tetragonal Zr4CN (I-4m2) by PET-OMAD-S (machine-learned potential) → shear modulus (Hill average) 86.28 GPa, Young's modulus (Hill average) 218.0 GPa, elastic constant C11 317.8 GPa, elastic constant C12 81.83 GPa, elastic constant C13 83.02 GPa, elastic constant C33 255.5 GPa
SrGa3Si (I4mm) by GGA-PBEsol → shear modulus (Hill average) 33.05 GPa, Young's modulus (Hill average) 84.14 GPa, elastic constant C11 89.69 GPa, elastic constant C12 57.32 GPa, elastic constant C13 36.26 GPa, elastic constant C33 117.2 GPa
rhombohedral ordered ZnGa0.5Al1.5O4 (R-3m) by PET-MAD-S 1.6 (machine-learned potential) → shear modulus (Hill average) 100.1 GPa, Young's modulus (Hill average) 256.0 GPa, elastic constant C11 343.3 GPa, elastic constant C12 118.9 GPa, elastic constant C13 105.5 GPa, elastic constant C33 389.7 GPa
Ca6Se3O2 (C2/m) by MACE-MPA-0 (machine-learned potential) → shear modulus (Hill average) 23.41 GPa, Young's modulus (Hill average) 59.74 GPa, Poisson's ratio (Hill average) 0.276, longitudinal speed of sound in a polycrystal 4.790 km/s, transverse speed of sound in a polycrystal 2.665 km/s, elastic Debye temperature 309.2 K
monoclinic Cd4Se3O (Cm) by r²SCAN → shear modulus (Hill average) 12.20 GPa, Young's modulus (Hill average) 33.71 GPa, highest zone-centre vibration of the computed cell 390.4 cm⁻¹, energy of mixing from CdSe and CdO in the P63mc structure 81.05 meV/atom, Poisson's ratio (Hill average) 0.382, longitudinal speed of sound in a polycrystal 3.319 km/s
tetragonal CaInN (P4/nmm) by PET-MAD-S 1.6 (machine-learned potential) → shear modulus (Hill average) 45.71 GPa, Young's modulus (Hill average) 113.7 GPa, elastic constant C11 120.2 GPa, elastic constant C12 39.84 GPa, elastic constant C13 44.14 GPa, elastic constant C33 182.5 GPa
tetragonal Al2Se2Te (I41md) by PET-OMat-S (machine-learned potential) → shear modulus (Hill average) 15.43 GPa, Young's modulus (Hill average) 37.41 GPa, elastic constant C11 49.28 GPa, elastic constant C12 9.42 GPa, elastic constant C13 11.67 GPa, elastic constant C33 33.25 GPa
trigonal K3H2Cl (P-3m1) by SevenNet-0 (machine-learned potential) → shear modulus (Hill average) 9.34 GPa, Young's modulus (Hill average) 23.35 GPa, elastic constant C11 28.26 GPa, elastic constant C12 10.23 GPa, elastic constant C13 10.06 GPa, elastic constant C33 23.81 GPa
Ta3Mo2WB6 (C2) by PET-OMat-S (machine-learned potential) → shear modulus (Hill average) 189.7 GPa, Young's modulus (Hill average) 466.8 GPa, highest zone-centre vibration of the computed cell 659.3 cm⁻¹, energy of mixing from TaMoB2 and TaWB2 in the Amm2 structure -1.787 meV/atom, Poisson's ratio (Hill average) 0.231, longitudinal speed of sound in a polycrystal 6.579 km/s
CrGeF6 (R-3) by r²SCAN → shear modulus (Hill average) 23.07 GPa, Young's modulus (Hill average) 53.82 GPa, largest spin moment on one atom 3.354 μB, Poisson's ratio (Hill average) 0.167, longitudinal speed of sound in a polycrystal 3.823 km/s, transverse speed of sound in a polycrystal 2.418 km/s
tetragonal SrCuIn3 (I4mm) by PET-MAD-S 1.6 (machine-learned potential) → shear modulus (Hill average) 27.75 GPa, Young's modulus (Hill average) 70.89 GPa, elastic constant C11 87.70 GPa, elastic constant C12 22.31 GPa, elastic constant C13 44.65 GPa, elastic constant C33 81.84 GPa
W6RuCo (Pm-3) by PET-OMat-S (machine-learned potential) → shear modulus (Hill average) 116.3 GPa, Young's modulus (Hill average) 305.1 GPa, elastic constant C11 524.6 GPa, elastic constant C12 142.9 GPa, elastic constant C44 82.48 GPa, Poisson's ratio (Hill average) 0.312
hexagonal Zr5NbN6 (P-6m2) by SevenNet-l3i5 (machine-learned potential) → shear modulus (Hill average) 128.0 GPa, Young's modulus (Hill average) 327.6 GPa, elastic constant C11 416.6 GPa, elastic constant C12 166.7 GPa, elastic constant C13 149.3 GPa, elastic constant C33 471.1 GPa
Co3IrSb4TeSe3 (R3) by PET-OMat-S (machine-learned potential) → shear modulus (Hill average) 66.58 GPa, Young's modulus (Hill average) 165.6 GPa, elastic constant C11 197.3 GPa, elastic constant C12 61.40 GPa, elastic constant C13 68.89 GPa, elastic constant C33 176.8 GPa
tetragonal ordered Mg0.75Cd0.25At2 (I-42m) by PET-MAD-S 1.6+D3(BJ) (machine-learned potential) → shear modulus (Hill average) 5.10 GPa, Young's modulus (Hill average) 13.57 GPa, highest zone-centre vibration of the computed cell 272.6 cm⁻¹, energy of mixing from MgAt2 and CdAt2 in the P42/nmc structure 0.706 meV/atom, Poisson's ratio (Hill average) 0.331
tetragonal Ir3Li (P4/mmm) by SevenNet-l3i5 (machine-learned potential) → shear modulus (Hill average) 76.71 GPa, Young's modulus (Hill average) 209.2 GPa, elastic constant C11 458.3 GPa, elastic constant C12 139.8 GPa, elastic constant C13 216.8 GPa, elastic constant C33 277.8 GPa